Formula	Case	Method	Remark	Result
hcp-Ru STGB (11-22)[1-100] with P solute	most favorable interstitial site, 1 solute per 0.95 nm² of boundary	r²SCAN	this method missed its lab check	segregation energy from a substitutional site in bulk Ru (negative if bound) -0.20 eV
phosphorus at the coincidence-lattice interface between Ru(0001) and the Ta-terminated (0001) face of WC-type TaN	1.01 nm² of interface per solute atom, surface cell ratio 16:13, relative rotation 13.9°, residual TaN strain 2.2% / 2.2%	GGA-PBEsol	not checked against measurements; an idealized interface, with no sites tried inside the TaN	segregation energy from a substitutional site in bulk Ru (negative if bound) (most stable site) -1.42 eV
Si at the coincidence interface of Ru(0001) with β-Si3N4(0001)	substituting on the most open Ru site, one solute atom per 1.58 nm², matched at 25:3 surface cells, rotated by 30°, Si3N4 strained by 2.6% and 2.6%	r²SCAN	not checked against measurements; an idealized interface, with no sites tried inside the Si3N4	segregation energy from a substitutional site in bulk Ru (negative if bound) -0.73 eV
S at the coincidence interface of Ru(0001) with Ti-terminated TiN(111)	substituting on the most open Ru site, one solute atom per 1.01 nm², matched at 16:13 surface cells, rotated by 13.9°, TiN strained by 0.3% and 0.3%	r²SCAN	not checked against measurements; an idealized interface, with no sites tried inside the TiN	segregation energy from a substitutional site in bulk Ru (negative if bound) -1.31 eV